Calculated properties

Calculations on YPd2Ga3 [P6/mmm] with r2SCAN yield a wavelength (dip in reflectance) of 440 nm and a reflectance (dip in reflectance) of 38 %.
With r2SCAN, we obtain for Sr5Cu4 [P6_3/mcm] a wavelength (dip in reflectance) of 410 nm and a reflectance (dip in reflectance) of 40 %.
With r2SCAN, we obtain for Ca3Ag2Au2 [Cmmm] a wavelength (dip in reflectance) of 580 nm and a reflectance (dip in reflectance) of 55 %.
With r2SCAN, we obtain for La3Cu2Zn [P4/mmm] a wavelength (dip in reflectance) of 620 nm and a reflectance (dip in reflectance) of 55 %.
With r2SCAN, we obtain for TiIrZn2 [P21/m] a wavelength (dip in reflectance) of 480 nm and a reflectance (dip in reflectance) of 48 %.
With r2SCAN, we obtain for BaAu6Al [R-3m] a wavelength (dip in reflectance) of 740 nm and a reflectance (dip in reflectance) of 57 %.
Calculations on Sc3Ni2Ru [P4/mmm] with r2SCAN yield a wavelength (dip in reflectance) of 550 nm and a reflectance (dip in reflectance) of 36 %.
Calculations on Zr3Ru3Ge2Si [P-62m] with r2SCAN yield a wavelength (dip in reflectance) of 520 nm and a reflectance (dip in reflectance) of 50 %.
Calculations on Sr12Cu6In [Im-3] with r2SCAN yield a wavelength (dip in reflectance) of 420 nm and a reflectance (dip in reflectance) of 43 %.
Calculations on La5RuTe4 [I4/m] with r²SCAN+rVV10 yield a wavelength (dip in reflectance) of 510 nm and a reflectance (dip in reflectance) of 28 %.
With r2SCAN, we obtain for Mg2MoIr5B2 [P4/mbm] a wavelength (dip in reflectance) of 580 nm and a reflectance (dip in reflectance) of 48 %.
With r2SCAN, we obtain for Y4Rh2CuGa [P4/mmm] a wavelength (dip in reflectance) of 550 nm and a reflectance (dip in reflectance) of 35 %.